Computed values

amorphous SiO2 with 4.1 OH per nm², band of the symmetric Si-Cl stretch of Cl bonded to Si (one mode per cell) at the reacting site after the step O-H* + SiHCl3 → O-SiHCl2* + HCl, 1.5 nm² cell; DFT (PBEsol) (remark: not checked against measurements; one small patch, and a learned potential made the glass; the product may have lower forms; less sure, as it couples to atoms that were held); integrated IR absorption intensity per cell, polarised along the surface normal: 0.0 km/mol